Computed values

r2SCAN+rVV10 predicts that a single Bi adatom on monolayer WSe2 has a nearest Se neighbor distance in the transition-state geometry of the most favorable hop of 3.63 Å, a zTS − z_top(clean) for the lowest-barrier hop of 3.23 Å, a q_Bader at the saddle point of the easiest hop of 0.07 e and an abs(ms) of the adatom from Hirshfeld partitioning, saddle point of the lowest-barrier hop of 2.69 Bohr magnetons.